Calculated properties

[a mean-field microkinetic model on RPBE//rev-vdW-DF2 (worse than guessing on published processes)] CpNi(η³-C3H5)/SiH₃N(CH₃)₂ thermal ALD process for NiSi on Ni/Si-terminated NiSi(111), doses: 10 Pa for 2 s then 100 Pa for 10 s, with 5 s purges (remark: this model missed its lab check; the model has no sink for the precursor's carbon, so any that stays limits growth; no growth of NiSi, with solid C favoured; that may be false, as this functional puts deposition too far uphill): net growth per cycle (GPC) of Ni at 200 °C = 0.00 atoms/nm², net growth per cycle (GPC) of Si at 200 °C = 0.018 atoms/nm²
[a mean-field microkinetic model on RPBE//rev-vdW-DF2 (worse than guessing on published processes)] Ni(111) substrate under thermal ALD of Ni (Ni(dmap)2 dose, then Zn(C₂H₅)₂), doses: 10 Pa for 2 s then 100 Pa for 10 s, with 5 s purges, dmap: 1-dimethylamino-2-propoxide (remark: this model missed its lab check; the model has no sink for the precursor's carbon, so any that stays limits growth; no growth of Ni, with solid C favoured; that may be false, as this functional puts deposition too far uphill): net growth per cycle (GPC) of Ni at 100 °C = 0.00 atoms/nm², net growth per cycle (GPC) of Ni at 200 °C = 0.00 atoms/nm², net growth per cycle (GPC) of Ni at 300 °C = 0.00 atoms/nm², net growth per cycle (GPC) of Ni at 400 °C = 0.00 atoms/nm²
[a mean-field microkinetic model on r²SCAN+rVV10//rev-vdW-DF2 (worse than guessing on published processes)] thermal ALD of NiSi2 on Si-terminated NiSi2(111) from Ni(EtCp)2, then SiH4, doses: 10 Pa for 2 s then 100 Pa for 10 s, with 5 s purges (remark: this model missed its lab check; growth from the precursor alone may be false; the model has no sink for the precursor's carbon, so any that stays limits growth; saturation is unsure, as dense layers rebuild the surface; unlimited, CVD-like growth from an endless supply of gas, off the film's composition, with solid C favoured; the amount may depend on the film's assumed reach): net growth per cycle (GPC) of Ni at 400 °C = 42 atoms/nm², net growth per cycle (GPC) of Si at 400 °C = 27 atoms/nm²
[a mean-field microkinetic model on RPBE//rev-vdW-DF2 (worse than guessing on published processes)] three-pulse thermal ALD process for NiAl with Ni(CO)₄ first, Al(CH₃)₂Cl second and H₂ third on Al- and Ni-co-terminated NiAl(110), doses: 10 Pa for 2 s then 100 Pa for 10 s then 100 Pa for 10 s, with 5 s purges (remark: this model missed its lab check; growth from the precursor alone may be false; the model has no sink for the precursor's carbon, so any that stays limits growth; unlimited, CVD-like growth from an endless supply of gas, off the film's composition, with solid C favoured): net growth per cycle (GPC) of Ni at 100 °C = 52 atoms/nm², net growth per cycle (GPC) of Al at 200 °C = 0.0091 atoms/nm², net growth per cycle (GPC) of Ni at 200 °C = 4600 atoms/nm², net growth per cycle (GPC) of Al at 300 °C = 1.6 atoms/nm², net growth per cycle (GPC) of Ni at 300 °C = 6300 atoms/nm²